Formula & Space group & Theory & Elastic constant C11 [GPa] & Elastic constant C12 [GPa] & Elastic constant C13 [GPa] & Elastic constant C33 [GPa] & Elastic constant C44 [GPa] \\
\hline
AgCuIn$_4$ & #97 & PET-OMat-S (machine-learned potential) & 64.35 & 41.78 & 49.37 & 68.70 & -3.92 \\